Simulation summary

Crystal & Symmetry & Functional & Net moment [μB/atom] \\
\hline
Ag8In3 & C2/m & r²SCAN & 0.00 \\
rhombohedral ScSbO2 & R-3m & r²SCAN & 0.00 \\